gaseous CFCl2Br⁻, doublet, anion of: bromodichlorofluoromethane by ωB97X-D3(BJ) -> angle subtended at C by Cl and F 109 °